Calculated properties

## MgLiCsTe₂ (No. 12)
DFT-PBEsol results
lowest Γ-point phonon frequency excluding acoustic modes (imaginary reported as negative): 32.91 cm⁻¹

## GaCuHf₄C₂ (No. 187)
DFT-PBEsol results
remark: without LO-TO splitting
top zone-centre optical mode: 579 cm⁻¹

## Al₂PSb (No. 26)
DFT-HSE06 results
calculated band-gap energy: 1.47 eV

## InAl3N4 (Amm2), -0.8% uniaxial strain along [100]
DFT-r2SCAN results
cell parameter a: 3.167 Å
b-axis length: 6.415 Å
lattice parameter c: 9.119 Å
mass density: 4.514 g cm⁻³
mean nearest-neighbour distance: 1.915 Å
min. Al–1NN distance: 1.851 Å